First-principles data

Crystal	Space group	Functional	Remark	Energy of mixing ΔE_mix (reference states: MgI₂ and ZnI₂, both in space group P3̄m1) [meV per atom]
MgZnI₄	P2/m, no. 10	r2SCAN+rVV10	doubtful: it includes the strain energy of another functional's geometry	5.316